Ir(PF3) adsorbed on Si-terminated IrSi(011) (axes b < a < c) carrying 10.2 preadsorbed P per nm², slab area 1.57 × 10⁻¹⁴ cm² per cell by RPBE//rev-vdW-DF2 (remark: the same calculation in rev-vdW-DF2 missed its lab check on clean surfaces) → E_f (vs. Ir(s), HF(g), PH3(g), H2(g)) -1.84 eV, shift in adsorption energy vs. the clean surface (positive if weaker) -0.19 eV
rutile SnO2 (P42/mnm), vacancy of O, net spin 1 μB at charge +1 and 0 μB at charge 0 by DD-r²SCAN (remark: such barriers missed their lab check, and real ones can be far lower) → Marcus barrier for electron capture in charge state +1 0.00 eV, classical hole-capture energy barrier from the crossing of the configuration-coordinate curves, initial charge 0 1.10 eV, Marcus barrier height for hole trapping at the defect with charge 0 1.40 eV
amorphous In-Ga-Zn oxide (In:Ga:Zn = 4:2:3), O atom (neighbours Ga at 1.82 Å (which has 4 O), In at 2.06 Å (5 O), Zn at 2.11 Å (5 O)), defect-free, quenched sample 6, 1 eV broadening, energy scale calibrated to ZnO's measured peak by r²SCAN with a full core hole (remark: such values missed their lab check; a learned potential made the glass) → oxygen K-edge photoabsorption onset (defined by σ reaching 0.25 Mb) 531.35 eV, normalized first moment of the O K-edge XAS spectrum over 528–548 eV 538.61 eV, oxygen K-edge absorption peak energy (1st of 4 peaks) 533.6 eV, O K-edge XAS peak position (peak 2 of 4) 535.5 eV, energy position of peak 3 of 4 in the O K-edge absorption spectrum 537.8 eV, E_peak (O K-edge XAS, peak 4 of 4) 545.7 eV
zincite (ZnO), indium-copper pair (In_Zn–Cu_Zn), charge +1, spin 1/2, about C1 symmetry, nucleus: O with 4 Zn at 1.96 to 1.97 Å, 5.03 Å from the atom with the most spin by DD-PBE0 on HSE06 geometries → isotropic part of the ¹⁷O hyperfine tensor -1.23 MHz, A_dip(¹⁷O) (A∥ = A_iso + 2A_dip) -0.56 MHz, quadrupolar coupling constant χ of oxygen-17 -0.42 MHz, atomic spin population (Voronoi partitioning) 0.003 electrons
bare In0.5Ga0.5As(110), C atom (bonded to 2 H, C and S) of intact adsorbed EtSH, coverage 0.69 per nm² by HSE06 ΔSCF on r²SCAN+rVV10 geometries (remark: its lab check passed, but had no case like this; the alloy is an ordered stand-in) → C 1s BE (vs. E_vac of the adsorbate-free surface, one-point calibration to experiment) 290.57 eV
4H-SiC (P63mc, #186), vanadium at the silicon position complexed with scandium at the silicon position, 4H polytype, charge 0, on the Si site with 4 C at 1.88 to 1.89 Å and the Si site with 4 C at 1.89 to 1.90 Å, atom: Sc with 4 C at 2.10 to 2.15 Å, part of the defect by r²SCAN ΔSCF (remark: such values missed their lab check, which had only other elements) → Sc 2p BE shift referenced to the scandium-on-silicon defect with charge -1 0.66 eV, initial-state component of the Sc 2p XPS chemical shift, referenced to scandium substituting for silicon in the -1 charge state 0.71 eV, final-state contribution to the Sc 2p core-level shift relative to Sc on the Si site in charge state -1 -0.05 eV
SiCl4 adsorbed on the Si-terminated (10-12) face of NbSi2 after preadsorption of 3.3 N(CH3)2 species per nm², slab area 1.53 × 10⁻¹⁴ cm² per cell by rev-vdW-DF2 (remark: the search may have missed a lower arrangement of the layer) → longest intra-adsorbate Cl-Si bond length 2.04 Å
a-Ga-Zn-O (cation ratio Ga:Zn = 1:5), O atom (bonded to 1 Ga and 3 Zn; to 1 Ga and 2 Zn without the defect; 3.10 Å from the defect) at an O vacancy (charge 0; the missing O was bonded to 4 Zn; nearest metals Zn at 1.3 Å, Zn at 1.7 Å, Zn at 1.8 Å, Zn at 2.9 Å and Zn at 3.5 Å) by r2SCAN (remark: not checked against measurements; a learned potential made the glass; with the core hole its sign may differ) → initial-state oxygen 1s core-electron binding energy minus its mean value in the film without defects -0.16 eV, O 1s binding energy shift in the initial-state approximation, relative to the same atom without the defect 0.22 eV
AcBbA BcCaB → AcBbA CaAbC slide of an α-In2Se3-type In2S3 bilayer, upper layer fourfold side down, lower fourfold side up, out-of-plane pressure of 1 GPa, stacking labeled bottom to top, anions in uppercase by r²SCAN+rVV10 (remark: not checked against measurements) → lone α-In2Se3-type In2S3 layer potential step magnitude on this lattice 1.64 V, monolayer 2D elastic constant C11 87.1 N/m, monolayer 2D elastic constant C12 32.7 N/m
amorphous 1:4:1 indium-gallium-zinc oxide, O atom (bonded to 1 In and 2 Ga; 3.31 Å from the defect) at an O vacancy (charge 0; the missing O was bonded to 3 Ga; nearest metals Ga at 1.4 Å, Ga at 1.7 Å, Ga at 2.4 Å, Ga at 3.5 Å and In at 3.6 Å) by r2SCAN (remark: such values missed their lab check; a learned potential made the glass) → ¹⁷O NMR quadrupolar coupling parameter C_Q 5.43 MHz, asymmetry parameter of the nuclear quadrupole interaction 0.15
monoclinic HfO2, hydrogen-tantalum pair (H_i–Ta_Hf), charge +1, spin 1/2, about C1 symmetry, nucleus: Ta with 7 O at 2.06 to 2.19 Å and 1 H at 2.35 Å, part of the defect and with the most spin by PBEsol on HSE06 geometries (remark: this charge is never the stable one) → atomic spin population (Voronoi partitioning) 0.571 electrons
Sn–O bond cleavage in Sn(OH)2F-OSn(OH)3 (a cluster model of SnO2) by HF in aqueous solution, pathway with the entering group first bound to the metal, at 1 M etchant with 3 more explicit waters by r²SCAN-D4/SMD//B3LYP-D4 (remark: this method missed its lab check; the change with temperature is unreliable; the metal has fewer neighbors than in many solids, so may react far more easily than its film; the metal may hold too few waters; ωB97M-V's barriers on metals are below measured ones; forms with a further bridge, which can be much lower, were left out) → log10 of the Eyring rate constant per bond (s⁻¹) at 80 °C and 1 M etchant 4.5
Al3Ti (I4/mmm), Cl on Al's site near Al on Ti's site, D022 structure by RPBE + defect scattering theory (remark: not checked against measurements) → isotropic average of the dilute-limit defect resistivity per at.% 41.5 μΩ cm per at.%
added nickel atom in amorphous SiO2 of normal density made by bond switching, q = +2, midgap Fermi level, mean over the most stable site in each supercell by r2SCAN (remark: not checked against measurements; the glass is a bond-switching model) → solution energy referenced to bulk Ni 4.11 eV, solution energy relative to a free nickel atom -0.48 eV
N_O near the a-HfO2/a-InGaZn4O7 interface, 1.7 Å from interface 2 in a-HfO2, coordinated by 3 Hf by HSE06 (remark: one site in one model; its depth differs with its charge) → net spin magnetic moment in charge state +2 1 μB, shortest bond distance from the N atom, to a neighbouring O, charge state +2 1.350 Å, IAO charge of the N atom, charge state +2 -0.32 e, maximum Hirshfeld spin moment on a single atom (N), charge state +2 0.60 μB
isolated Al atom adsorbed on 1L-WS2 at +1.5% biaxial strain by r²SCAN+rVV10 (remark: may depend on the cell and k-mesh) → shortest distance to an S atom at the transition state of the lowest-barrier hop 2.60 Å, Δz from the clean surface's topmost atom, at the saddle point of the hop with the lowest activation energy 1.93 Å, Bader partial charge at the lowest-barrier hop's transition state 0.89 e, abs(μ_spin) on the adatom (Hirshfeld, easiest-hop saddle) 0.08 μB